A Ga atom (bonded to 4 O at 1.81 to 1.86 Å) in amorphous InGaZnO4 quenched at 270 K/ps (defect-free, quenched sample 7) was studied in r2SCAN meta-GGA (remark: such values missed their lab check; a learned potential made the glass), where its ⁷¹Ga QCC (C_Q) equals 12.0 MHz and its EFG asymmetry parameter η equals 0.59.
Within LAK on r2SCAN geometries, a Ga atom (bonded to 5 O; 3.67 Å from the defect) at an O vacancy (charge 0; the missing O was bonded to 2 Ga; nearest metals Ga at 1.3 Å, Ga at 1.6 Å, Ga at 3.0 Å, Ga at 3.5 Å and Ga at 3.7 Å) in Ga2O3 (amorphous) (remark: such values missed their lab check; a learned potential made the glass; includes a lasting rearrangement of the glass) is found to have a ⁷¹Ga QCC (C_Q) of 18.5 MHz.